Calculated properties

A neutral S vacancy in AsS (space group C2/m) (36-atom cell) was studied in rVV10, where its avg. 1NN radial relaxation around the defect (+ outward, − inward) equals -0.163 Å and its greatest distance moved by any host atom equals 0.169 Å.
The V_S^{0} defect in Li2PbSnS2Se2 (space group C2) (32-atom cell) was studied in r2SCAN, where its avg. 1NN radial relaxation around the defect (+ outward, − inward) equals 0.023 Å and its greatest distance moved by any host atom equals 0.523 Å.
A neutral Y vacancy in YRh2NiSi2 (space group Imma) (36-atom cell) was studied in r2SCAN, where its avg. 1NN radial relaxation around the defect (+ outward, − inward) equals -0.010 Å and its greatest distance moved by any host atom equals 0.223 Å.
Within r2SCAN, a neutral Pd vacancy (site 1 of 3) in ScPd5In4 (space group P4/mmm) (40-atom cell) is found to have an avg. 1NN radial relaxation around the defect (+ outward, − inward) of -0.026 Å and a greatest distance moved by any host atom of 0.053 Å.